Calculated properties

When an α-In2Se3-type monolayer of Ga2O3 (uniform polarization reversal at fixed lattice) is calculated with LDA (remark: not checked against measurements), the switching barrier is 72.85 meV per 5-atom cell. When AlGaSe3 quintuple layer of α-In2Se3 type (Se-Ga-Se-Al-Se from the top) (homogeneous switching at fixed cell, polar state with the fourfold cation beneath) is calculated with r2SCAN+rVV10 (remark: not checked against measurements), the polarization switching barrier starting from the polar form is 8.23 meV per 5-atom cell and the back-switching barrier from the reversed form is 338.93 meV per 5-atom cell. When an α-In2Se3-type monolayer of GaInTe3 (Te-Ga-Te-In-Te from the bottom) (the polar form is the one with its fourfold metal below, uniform polarization reversal at fixed lattice) is calculated with PBEsol in Quantum ESPRESSO on VASP's geometries (remark: not checked against measurements; just the reversed form's energy, as that has little or no well; the gap closes away from the polar form, so it's sensitive to the k-mesh), the polarization switching barrier starting from the polar form is 292.65 meV per 5-atom cell.